Computed values

compound	symmetry	case	method	remark	result
monoclinic AlIn3PNSb2	Pm	-	DFT-r2SCAN	-	density ρ 5.483 g/cc; ⟨dNN⟩ 2.343 Å; cell length a 5.730 Å; cell parameter along the b axis 4.118 Å; c lattice constant 8.471 Å; cell angle beta (conventional cell) 91.03 deg
Cd3MgS2Te2	R3m	-	PET-OMAD-S (machine-learned potential)	-	bulk modulus K 46 GPa
tetragonal CuSrPF	P4/nmm	same cell size and shape as SrCuAsF	DFT-r2SCAN	-	⟨dNN⟩ 2.438 Å; ⟨dNN⟩ (P site, 4-fold coordination) 2.371 Å
rhombohedral niobium nickel silicide NbNi3Si4	R3	-	MACE-MPA-0 (machine-learned potential)	-	formation enthalpy -0.40 eV/atom
L-Mg2NF	-	at 10 GPa	DFT-HSE06	-	calculated energy gap 3.94 eV
orthorhombic NbNi5 intermetallic	Cmmm	-	DFT-r2SCAN	-	electronic DOS in a window of about ±0.2 eV centered on the Fermi energy 0.837 states/eV per atom
monoclinic HgZn3S3Se	Pm	-	Stillinger-Weber (force field)	-	Debye temperature from elastic constants 269.2 K
cubic Cr3W5 intermetallic	Im-3m	-	DFT-PBEsol	-	bulk modulus K 305 GPa
rhombohedral rubidium potassium lanthanum chloride RbK2LaCl6	R3	+1.5% uniaxial deformation along [0001]	r²SCANh	-	calculated energy gap 6.69 eV
Cu2HgGeTe2SSe	Cm	-2.4% uniaxial strain along [001]	DFT-HSE06	-	volume per atom 25.0 A^3/atom
orthorhombic Ga3In3NAs5	Pmm2	-	PET-OMAD-S (machine-learned potential)	-	formation enthalpy -0.14 eV/atom
Al2GaB2P5	Cm	+4.5% uniaxial strain along [010], other dimensions held	DFT-HSE06	without LO-TO splitting	highest Γ-point phonon frequency 701 cm^-1